DFT results

* Li3NbS4 (space group P-43m): PBEsol energy of formation -1.13 eV per atom
* gallium germanium telluride, free-standing 2D crystal: LDA ionization potential 5.21 eV
* IrPtSi2 (space group Pmn21), (100) surface, film 5.3 angstroms in thickness: vdW-DF-cx (remark: doubtful: it includes the strain energy of another functional's geometry) surface energy 2.27 J/m²
* NbWS2Te2 (space group P-6m2), Re atom occupying a W lattice site, 1/4 substitution: r2SCAN+rVV10 (remark: doubtful: the cells may differ in a second way, such as a distortion that only some of them made, so their differences needn't come from the stated change) substitution energy 1.47 eV
* ZrSnS4 (space group C2/m), free-standing 2D crystal, 2 ML: LDA electron affinity 6.45 eV
* alpha-MoO3 (space group Pnma), sheet, 1 layer: PBE0@PBE electron affinity 5.87 eV [expt.: MoO3 (Pnma): electron affinity 6.4 eV]
* Co3Pd (space group Imm2): SevenNet-0 (machine-learned potential) lowest optical phonon at the zone centre (negative if imaginary) 89.21 cm⁻¹
* ordered Hf0.25Ti0.75N (space group P4/mmm), neutral vacancy on the N sublattice (next to 1 Hf and 5 Ti), 32-atom supercell: PBEsol density of states within about 0.4 eV of the Fermi level 0.409 states/eV per atom
* rock-salt hafnium carbide, (001) surface, film 18.4 angstroms in thickness: LDA (remark: doubtful: it includes the strain energy of another functional's geometry) surface energy 2.11 J/m² [expt.: HfC (phase not stated): mean surface energy 2.13 J/m² (1723 K, multiphase equilibrium)]
* Sn7PbS2Se2Te4 (space group P1): MACE-MPA-0 (machine-learned potential) energy of formation -0.37 eV per atom
* CrTaO4 (space group Cmmm): PBE (remark: doubtful) lowest optical phonon at the zone centre (negative if imaginary) 61.90 cm⁻¹
* FeB-type hafnium monosilicide (space group Pnma), (100) surface, film 3.4 angstroms in thickness: LDA work function 3.01 eV